DFT results

Crystal, Space group, Case, Theory, N(E) within ~0.4 eV of E_F [states/eV per atom], Near-E_F spin polarization [%], M_tot per cell [μ_B], Largest on-site spin moment [μ_B]
Cu2O3, Cmmm, "neutral Cu interstitial, simulation box of 30 atoms", r2SCAN+rVV10, 0.389, -21.73, 8.17, 0.751